DFT results

Within r2SCAN+rVV10, C17H13BrO2Se (No. 2) is found to have a V/N of 10 Å³ per atom.
ordered Sr4.5Ca0.5Si3 (No. 87) was studied in r2SCAN meta-GGA, where its V/N equals 32 Å³ per atom.
Cu2RhF6 (No. 58) was studied in r2SCAN meta-GGA, where its V/N equals 13 Å³ per atom.
La3Cu4In2 (No. 12) was studied in r2SCAN meta-GGA, where its V/N equals 23 Å³ per atom.
MgZrZn2 (No. 123) was studied in r2SCAN meta-GGA, where its V/N equals 18 Å³ per atom.
LaMn4Ge6 (No. 8) was studied in r2SCAN meta-GGA, where its V/N equals 18 Å³ per atom.
Dy5Co2B6 (No. 166) was studied in r2SCAN meta-GGA, where its V/N equals 15 Å³ per atom.
Ca4PtZn3 (Pmm2) was studied in r2SCAN meta-GGA, where its V/N equals 25 Å³ per atom.
Within r2SCAN meta-GGA, Mg13Al14 (Im-3m) is found to have a V/N of 19 Å³ per atom.
Ti2NbIn2 (No. 12) was studied in r2SCAN meta-GGA, where its V/N equals 19 Å³ per atom.
Within r2SCAN+rVV10, CsP5 (Pmc21) is found to have a V/N of 27 Å³ per atom.
Within r2SCAN+rVV10, ordered SnSe0.8S0.2 (No. 139) is found to have a V/N of 26 Å³ per atom.